tetragonal strontium calcium hafnium oxide (SrCaHf<sub>2</sub>O<sub>6</sub>) (P4/mmm) / GGA-PBEsol / formation energy: -3.37 eV/atom
hexagonal intermetallic WMoRu<sub>6</sub> (P-6m2), biaxial ε<sub>∥</sub> = -3%, (11-20) plane / GGA-PBE / volume: 13.8 Å³/atom
orthorhombic GeS (Pnma), +3% biaxial strain in the (100) plane, other dimensions held / rSCAN / mean electron effective mass: 0.31 m_e
trigonal magnesium cadmium telluride (MgCd<sub>3</sub>Te<sub>4</sub>) (P3m1) / GGA-PBE / volume: 35.5 Å³/atom
GeGa2Te4, sheet / GGA-PBEsol (remark: without LO-TO splitting) / highest zone-center phonon frequency: 195 cm-1
rhombohedral Al<sub>2</sub>NP (R3m), uniaxial strain ε = +1% along [1-100] / HSE / calculated band gap: 0.26 eV
tetragonal hafnium titanium niobium nitride (HfTiNbN<sub>3</sub>) (I4mm), biaxial ε<sub>∥</sub> = +3%, (110) plane / PET-OMat-S (machine-learned potential) / volume: 11.4 Å³/atom
monoclinic GeSi<sub>2</sub>N<sub>4</sub> (Pm), 5 GPa / GFN1-xTB (tight binding) / volume: 11.5 Å³/atom
BaFe2S3 (Cmcm), on the lattice of BaFe2Se3 / DFT-LDA / density of states within about 0.4 eV of the Fermi level: 0.670 states/eV per atom
Ag3Cu3Sn2 (Pm), +1.5% biaxial strain in the (001) plane / GGA-PBEsol (remark: doubtful) / energy relative to the unstrained cell: 3.439 meV/atom
orthorhombic BaSrHfZrO<sub>6</sub> (Pmmm) / SevenNet-0 (machine-learned potential) / formation energy: -3.33 eV/atom
TaW2N3 (Cm) / MACE-MPA-0 (machine-learned potential) / shear modulus (Hill average): 157.8 GPa / Young's modulus (Hill average): 418.9 GPa / Poisson's ratio (Hill average): 0.328 / longitudinal speed of sound in a polycrystal: 6.200 km/s / transverse speed of sound in a polycrystal: 3.140 km/s / elastic Debye temperature: 483.0 K
trigonal strontium hafnium titanium oxide (Sr<sub>3</sub>Hf<sub>2</sub>TiO<sub>9</sub>) (P-3m1) / GGA-PBEsol / volume: 13.1 Å³/atom
rhombohedral bismuth iron oxide (R3c) / GGA-PBE (remark: doubtful) / mean electron effective mass: 8.10 m_e
Si2As2O (Cmc21), on the lattice of Si2P2O / GGA-PBEsol / mean electron effective mass: 0.30 m_e
orthorhombic zirconium tantalum silicide (ZrTaSi<sub>2</sub>) (Pmm2), 2.5 GPa / r²SCAN / lattice constant a: 4.708 Å / lattice constant b: 7.558 Å / lattice constant c: 7.415 Å / density: 8.266 g/cm³ / mean distance to the nearest neighbour: 2.613 Å / mean distance from the Zr site to its first shell of neighbours: 2.915 Å